Computed values

ML TiS3 contacted by Ti(10-11) was studied in r²SCAN+rVV10 (remark: the sheet didn't stay whole), where its unrelaxed work of separation equals 7.500 J/m², its spacing equals 1.29 Å, its work function of the contact equals 4.195 eV and its change of vacuum level on adding the sheet equals 0.673 eV.
Within a dielectric-dependent hybrid+SOC, a PbTiO3/La0.5Y0.5Al0.75Ga0.25O3 heterostructure, (001) orientation, at the in-plane lattice constant of NdGaO3 is found to have a hole barrier from the first layer into the second of 1.404 eV, a computed first layer's gap of 2.313 eV and a computed second layer's gap of 6.801 eV.
TiAl(110) on top of La2O2Se(01-11) was studied in r²SCAN+rVV10, where its shortest distance across equals 1.95 Å and its interface dipole equals 1.48 eV.
Within HSE06+SOC, MgS/ZnS0.375Se0.625 on Hg0.5Zn0.5S(001) is found to have an electron barrier from the first layer into the second of -0.550 eV, a hole barrier from the first layer into the second of -1.479 eV, a computed first layer's gap of 4.543 eV and a computed second layer's gap of 2.514 eV.
Within r²SCAN with HSE06 band edges, a film of Co on ZnTe(110) (remark: this method failed a lab check: a barrier's change between two contacts on one III–V crystal; this method failed a lab check: a barrier's change between two nitrides or other such compounds on Si or Ge) is found to have an electron barrier of 1.23 eV and a hole barrier of 0.73 eV.
Within r²SCAN+rVV10 with HSE06 band edges, the tetragonal MoO2(100)/AcBr3(10-10) interface (remark: this method failed a lab check: a barrier's change between two metals on one substrate) is found to have an electron barrier of 3.22 eV and a hole barrier of 1.71 eV.
InN(11-20) on top of NbBO4(100) was studied in r²SCAN+rVV10, where its work of separation equals 1.07 J/m², its shortest distance across equals 2.09 Å and its interface dipole equals -0.87 eV.
a crystalline RuTc electrode on ZrO2, with 2 O/nm² at the interface was studied in r2SCAN (remark: a learned potential made the glass; this method failed its lab check), where its effective work function equals 4.466 eV.
TiSi on Si(110), with segregated P was studied in r2SCAN, where its interface energy equals 1.20 J/m².
the YPt3(110)/ferroelectric orthorhombic HfO2(110) interface was studied in r²SCAN+rVV10 with HSE06 band edges (remark: this method failed a lab check: a barrier's change between two metals on one substrate), where its electron barrier equals 2.95 eV and its hole barrier equals 3.09 eV.
a film of TaPd2 on β-Ga2O3(001) was studied in r2SCAN, where its interface energy equals 0.89 J/m².
Within a dielectric-dependent hybrid+SOC, AgNb0.75Sb0.25O3/SrTiO3 on PbTiO3(001) is found to have a hole barrier from the first layer into the second of 0.299 eV, a computed first layer's gap of 2.534 eV and a computed second layer's gap of 3.431 eV.